Computed values

At the DFT (r2SCAN) level, Sc impurity in tantalum nitride (space group P-6m2) (rich limits from the elemental reference phases or the onset of spontaneous vacancy formation, neglecting secondary compound phases) (remark: this method missed its lab check) shows an equilibrium Ea for Ta-vacancy-assisted diffusion from the ground-state site, Ta-rich of 6.96 eV and an equilibrium activation energy for diffusion by the Ta vacancy mechanism, relative to its most stable site (N-rich limit) of 4.30 eV.
At the HSE06-D3(BJ)//r2SCAN+rVV10 level, the etch step (*Si)(*SiH)2SiBr + Br(g) → (*SiH)2SiBr2 + *Si• (Br• breaking the Si-Si back bond) on Si(110):H with one H per top Si (simulation cell with a 1.25 nm² cross-section parallel to the surface) (remark: this method missed its lab check on barriers; a barrierless path may exist; a lower path may exist; semilocal DFT tends to lower or remove radicals' barriers; the etchant has already bound at the start; the saddle may be that of another motion; without the halogen atom's spin-orbit coupling) shows a ΔETS (relative to the separated reactants) of -0.28 eV.
According to DFT (r2SCAN), a complex of a vacancy on the O sublattice and a Ba dopant on a Hf site (VO–BaHf) in baddeleyite-type hafnium oxide (3-fold Hf-coordinated O site, mean distance 2.08 Å, total magnetic moment 1 μB for q = +1 and 0 μB for q = 0) (remark: one charge is never the lowest (negative U); the host also self-traps holes; such energies were too low in their lab check) has a vertical hole photoionization energy of the defect in charge state +1 of 1.21 eV.
At the HSE06 on r2SCAN geometries level, a Ga atom (bonded to 5 O; 3.76 Å from the defect) at interstitial H (charge -1; as H on metal; nearest metals Ga at 1.7 Å, Ga at 1.8 Å, Ga at 2.7 Å, Ga at 3.2 Å and Ga at 3.2 Å) in amorphous indium gallium oxide with an atomic In:Ga ratio of 1:5 (remark: such values missed their lab check; a learned potential made the glass; usually not the lowest form at this charge) shows a quadrupole interaction constant C_Q of the ⁷¹Ga nucleus of 10.7 MHz.
According to DFT (r2SCAN), a complex of a Sc dopant on a Si site and a Mg dopant on a Si site (ScSi–MgSi) in 4H-silicon carbide (4H polytype, charge -1, Cs symmetry, local vibrational mode: the 2nd highest of 3, mostly of atoms other than the defect's Mg, in a phonon gap) (remark: its lab check passed, but had no case like this; the ground state's spin is unsure) has a harmonic frequency of 686 cm^-1 and a harmonic mode frequency ω (defect Mg as ²⁶Mg instead of ²⁴Mg) of 685 cm^-1.
At the HSE06 on r2SCAN geometries level, an O atom (bonded to 1 In and 2 Zn; 3.54 Å from the defect) at an O vacancy (charge 0; the missing O was bonded to 1 In and 3 Zn; nearest metals Zn at 1.5 Å, Zn at 1.7 Å, Zn at 1.8 Å, In at 2.8 Å and In at 2.9 Å) in amorphous indium zinc oxide with an atomic In:Zn ratio of 1:2 (remark: such values missed their lab check; a learned potential made the glass) shows a ¹⁷O quadrupole coupling constant (C_Q) of 3.36 MHz.
According to DD-PBE0 on HSE06 geometries, a complex of a vacancy on the N sublattice and a Ca dopant on a Ga site (VN–CaGa) in wurtzite gallium nitride (space group P6_3mc) (charge +1, spin 1/2, about Cs symmetry, nucleus: Ga with 4 N at 1.92 to 1.99 Å, 5.31 Å from the atom with the most spin, mean of 2 alike) (remark: rough, as it's sensitive to the k-mesh; the isotropic part lacks core polarization) has an isotropic hyperfine parameter a(⁶⁹Ga) of 22.7 MHz and an axial hyperfine coupling constant b of ⁶⁹Ga (with A∥ = a + 2b) of 1.57 MHz.
According to harmonic transition-state theory on RPBE//rev-vdW-DF2, the reaction Ni(PF3)4* → Ni(PF3)3* + PF3* on Ni-terminated δ-Ni2Si(100) (axes b < a < c) (remark: the barrier may be too low, as DFT didn't follow the whole path; no saddle, as the path falls straight to the products; a reactant or product has no intact minimum) has a common logarithm of the reaction probability per molecule striking the surface from the gas at 300 °C of -16.0.